DD-PBE0 predicts that oxygen interstitial (O_i) in amorphous In-Zn oxide with In:Zn = 5:1 (at a site where it rests at charge 0 as a peroxide ion, with O bonded to Zn at 2.05 Å, In at 2.30 Å, In at 2.37 Å, and O bonded to In at 2.12 Å, In at 2.23 Å, In at 2.39 Å, Fermi level at the conduction band minimum, against ½O2) (remark: a learned potential made the glass; not checked against measurements, and a related check on crystals missed; a single hole may be bound too weakly; one site in one model; includes a lasting rearrangement of the glass) has an E_form, charge state -1 of 0.00 eV. rev-vdW-DF2 gives H adatom on Rh(111) precovered with 2.0 CN per nm² (supercell area of 1.01 nm²) (remark: this method missed its lab check on clean surfaces) a formation energy E_f with respect to gaseous H2 of -0.48 eV and a shift in adsorption energy vs. the clean surface (positive if weaker) of 0.04 eV. r2SCAN+rVV10//rev-vdW-DF2 predicts that Ir(CO) on Ir(111) with 5.8 preadsorbed CO per nm² (supercell area of 1.03 nm²) (remark: the same calculation in rev-vdW-DF2 missed its lab check on clean surfaces) has an E_form using solid Ir and CH4, H2O and H2 gases as references of 2.72 eV and a shift in adsorption energy vs. the clean surface (positive if weaker) of 0.22 eV. DD-PBE0 gives oxygen interstitial (O_i) in amorphous In-Zn oxide with In:Zn = 1:1 (at a site where it rests at charge 0 as a peroxide ion, with O bonded to Zn at 1.99 Å, Zn at 2.16 Å, In at 2.21 Å, and O bonded to Zn at 2.12 Å, Zn at 2.19 Å, In at 2.30 Å, Fermi level at the conduction band minimum, against ½O2) (remark: a learned potential made the glass; not checked against measurements, and a related check on crystals missed; one site in one model) an E_form, charge state 0 of 0.92 eV and an E_form, charge state -2 of -0.76 eV. DFT-HSE06 gives F on O's site in amorphous Ga-Zn oxide (Ga:Zn = 1:2) (at an O site originally bonded to Ga at 1.89 Å, Zn at 1.96 Å, Zn at 2.01 Å, Zn at 2.02 Å, Fermi level at the conduction band minimum, against ½F2 and ½O2) (remark: a learned potential made the glass; not checked against measurements; one site in one model) an E_form, charge state +1 of -0.69 eV. r2SCAN+rVV10//rev-vdW-DF2 predicts that Mo(C6H6)(CO) on Mo(110) with 8.0 preadsorbed O atoms per nm² (supercell area of 1.12 nm²) (remark: the same calculation in rev-vdW-DF2 missed its lab check on clean surfaces; the layer rearranges into a higher form than its reference, and a lower one may exist) has an E_form using solid Mo and CH4, H2O and H2 gases as references of 7.41 eV. RPBE//rev-vdW-DF2 predicts that CCHCHCCHC* on Ru(0001) (remark: the same calculation in rev-vdW-DF2 missed its lab check) has an energy of formation from CH4(g) and H2(g) of 7.43 eV. DFT-HSE06 predicts that substitutional F on the O site in amorphous In-Zn-O (In:Zn = 2:1) (site average, E_F at the conduction-band edge, referenced to ½F2 and ½O2) (remark: a learned potential made the glass; not checked against measurements; only 8 of 16 sites gave a value; the sites that gave a value needn't be typical; some sites trap no further electrons; some of its traps are shallow in r2SCAN, and may ionise in a larger cell) has an E_form, charge state -1 of 0.67 eV. DD-PBE0 predicts that the nitrogen-on-oxygen substitutional defect in amorphous indium-gallium-zinc oxide (In:Ga:Zn molar ratio of 2:3:1) (O site, pre-defect bonds 1.95/2.12 Å to Ga and 2.13/2.30 Å to In, E_F = E_C, vs. ½N2 and ½O2) (remark: a learned potential made the glass; not checked against measurements, and a related check on crystals missed; a single hole may be bound too weakly; one site in one model) has an E_form, charge state 0 of 4.78 eV. DD-PBE0 gives an intact N2 molecule in the interstitial space of amorphous In–Ga–Zn oxide (In/Ga/Zn = 4/1/1) (relative to N2 in the gas phase, Fermi level at the CBM, averaged over positions next to voids) (remark: a learned potential made the glass; not checked against measurements; without dispersion) an E_form, charge state 0 of 1.32 eV. RPBE//rev-vdW-DF2 predicts that CH2NC on δ-Ni2Si(100), Ni-terminated, in the b < a < c axis setting (remark: the same calculation in rev-vdW-DF2 missed its lab check) has an E_f [CH4(g)/NH3(g)/H2(g) reference] of 4.10 eV. HISS gives F on O's site in amorphous In-Ga-Zn oxide (In:Ga:Zn = 5:1:6) (at an O site originally bonded to In at 2.03 Å, Zn at 2.05 Å, In at 2.09 Å, Zn at 2.44 Å, Fermi level at the conduction band minimum, against ½F2 and ½O2) (remark: a learned potential made the glass; not checked against measurements; one site in one model; in a larger cell the conduction band may take its electrons) an E_form, charge state -1 of 0.40 eV. optB88-vdW//rev-vdW-DF2 predicts that CNH adsorbed on the Si-terminated Mo5Si3(110) surface (remark: the same calculation in rev-vdW-DF2 missed its lab check) has an E_f [CH4(g)/NH3(g)/H2(g) reference] of 1.75 eV. HISS gives interstitial oxygen in low-density amorphous InGaZnO4 (4.75 g/cm³) (at a site where it rests at charge 0 as a peroxide ion, with O bonded to Ga at 1.90 Å, In at 2.28 Å, and O bonded to Zn at 2.15 Å, In at 2.25 Å, In at 2.26 Å, Fermi level at the conduction band minimum, against ½O2) (remark: a learned potential made the glass; not checked against measurements, and a related check on crystals missed; one site in one model; includes a lasting rearrangement of the glass) an E_form, charge state -2 of -2.07 eV. optB88-vdW//rev-vdW-DF2 gives cyclo[CH2CH2CH2CH2CH2CH] adsorbed on Al-terminated γ-TiAl(110) (remark: the same calculation in rev-vdW-DF2 missed its lab check) an energy of formation from CH4(g) and H2(g) of 4.12 eV. HISS gives hydrogen interstitial close to the amorphous Al2O3/amorphous InGaZnO4 interface (distance to interface 1 = 0.8 Å, in a-InGaZnO4, CN(O) = 1 at q = +1, CN(Ga) = 1 and CN(Zn) = 1 at q = -1, E_F - E_VBM(a-InGaZnO4) = 0, μ referenced to H2 molecules) (remark: one site in one model; not checked against measurements) an E_form(q = +1) of -4.30 eV and an E_form(q = -1) of 4.86 eV. r2SCAN+rVV10//rev-vdW-DF2 gives Al(CH2CHCH2)(N(CH3)2) on the Al/Ni-terminated NiAl(110) surface (remark: the same calculation in rev-vdW-DF2 missed its lab check) an E_form using solid Al and CH4, NH3 and H2 gases as references of 3.41 eV. r2SCAN+rVV10//rev-vdW-DF2 gives SiH3SiHSiH3 adsorbed on Si-terminated C54-TiSi2(111) (remark: the same calculation in rev-vdW-DF2 missed its lab check) an energy of formation from SiH4(g) and H2(g) of -0.67 eV. DD-PBE0 gives fluorine interstitial (F_i) in a-In-Ga-Zn-O with In:Ga:Zn = 3:1:1 (fluoride site in the -1 state, F bound to 3 In (2.20, 2.32, 2.52 Å), E_F at the CB edge, vs. ½F2) (remark: a learned potential made the glass; not checked against measurements; one site in one model) an E_form, charge state -1 of -3.09 eV. rev-vdW-DF2 gives AlF2 adsorbed on the Al-terminated RuAl(100) surface (remark: this method missed its lab check) an E_f [reference phases: Al(s), HF(g), H2(g)] of -3.75 eV. RPBE//rev-vdW-DF2 gives atomic O adsorbed on Ru/Si-terminated CsCl-type RuSi(110) precovered with 13.4 O per nm² (supercell area of 0.97 nm²) (remark: the same calculation in rev-vdW-DF2 missed its lab check on clean surfaces; the surface itself rearranges; the layer rearranges into a lower form than its reference; may include a further rebuilding of the surface) an energy of formation from H2O(g) and H2(g) of 0.24 eV and a shift in adsorption energy vs. the clean surface (positive if weaker) of -0.03 eV. optB88-vdW//rev-vdW-DF2 gives CH3N(CH3)CH2CHN(CH3)CH3* on Ni(111) (remark: the same calculation in rev-vdW-DF2 missed its lab check) an E_f [CH4(g)/NH3(g)/H2(g) reference] of 4.31 eV. HISS predicts that one added water molecule (whole or as two hydroxyls) in amorphous In-Ga oxide (In:Ga = 3:1) (at a site beside a void where it rests at charge 0 as two hydroxyls, with O bonded to In at 2.15 Å, In at 2.24 Å, In at 2.39 Å, and O bonded to In at 2.24 Å, In at 2.27 Å, Fermi level at the conduction band minimum, against water vapour) (remark: a learned potential made the glass; not checked against measurements, and a related check on crystals missed; without dispersion; one site in one model) has an E_form, charge state 0 of -0.69 eV. PBEsol on r2SCAN geometries predicts that W monovacancy in a-W50Si20N30 (averaged over sites) (remark: not checked against measurements; a learned potential made the glass; sites were chosen for an easy hop of the host's atom) has a W vacancy formation energy, bulk tungsten reference of 1.54 eV. HISS gives O vacancy close to the GaN(0001)/HfO2 interface (Ga-face (0001) GaN/a-HfO2 interface 1, site 2.5 Å into the HfO2, bonded to 3 Hf, E_F = E_VBM of GaN, μ from O2 molecules) (remark: one site in one model; not checked against measurements) an E_form(q = +1) of 1.63 eV. rev-vdW-DF2 predicts that SiHF adsorbed on Si-terminated NbSi2(10-12) (remark: this method missed its lab check; the surface itself rearranges) has an E_f [HF(g)/SiH4(g)/H2(g) reference] of -1.98 eV. rev-vdW-DF2 predicts that Ta(CH3)Br4 adsorbed on Al-terminated Al3Ta(110) (remark: this method missed its lab check) has an E_form using solid Ta and HBr, CH4 and H2 gases as references of -4.47 eV. r2SCAN+rVV10//rev-vdW-DF2 gives CH3C(CH2)(CH3)N(ads) on Si-terminated t-MoSi2(112) (N precoverage = 7.3 nm⁻²) (supercell area of 1.24 nm²) (remark: the same calculation in rev-vdW-DF2 missed its lab check on clean surfaces; the surface itself rearranges; the layer rearranges into a higher form than its reference, and a lower one may exist; the layer has a lower arrangement that the search missed; may include a further rebuilding of the surface) an E_f [CH4(g)/NH3(g)/H2(g) reference] of 1.93 eV and a shift in adsorption energy vs. the clean surface (positive if weaker) of -0.23 eV. DD-PBE0 predicts that one added water molecule (whole or as two hydroxyls) in amorphous In-Zn oxide (In:Zn = 1:2) (at a site beside a void where it rests at charge 0 as two hydroxyls, with O bonded to Zn at 2.07 Å, Zn at 2.09 Å, In at 2.19 Å, and O bonded to Zn at 2.17 Å, In at 2.20 Å, Zn at 2.21 Å, Fermi level at the conduction band minimum, against water vapour) (remark: a learned potential made the glass; not checked against measurements, and a related check on crystals missed; without dispersion; one site in one model) has an E_form, charge state 0 of -0.76 eV. DFT-r2SCAN gives interstitial H near the interface of amorphous Al2O3 on β-Ga2O3(-201) (1.2 Å into the amorphous Al2O3 from interface 2, bonded to 1 O at charge +1, bonded to 1 Ga at charge -1, Fermi level at the VBM of β-Ga2O3, against H2 molecules) (remark: one site in one model; not checked against measurements) an E_form(q = +1) of -2.61 eV, an E_form(q = 0) of 2.15 eV and an E_form(q = -1) of 3.58 eV. DFT-HSE06 gives fluorine interstitial (F_i) in amorphous In-Ga oxide with In:Ga = 2:1 (fluoride site in the -1 state, F bound to 3 In (2.09, 2.40, 2.41 Å), E_F at the CB edge, vs. ½F2) (remark: a learned potential made the glass; not checked against measurements; one site in one model; includes a lasting rearrangement of the glass) an E_form, charge state -1 of -3.03 eV. HISS predicts that V_O near the a-HfO2/a-In3GaZn2O8 interface (6.6 Å from interface 2 in a-In3GaZn2O8, coordinated by 1 Ga, 1 In and 1 Zn, E_F at the a-In3GaZn2O8 VBM, chemical potential referenced to O2 molecules) (remark: one site in one model; the defect moves or rebonds away from this site; a nearby site is lower; a lower state of another sort isn't counted; not checked against measurements) has an E_form(q = +1) of 2.12 eV.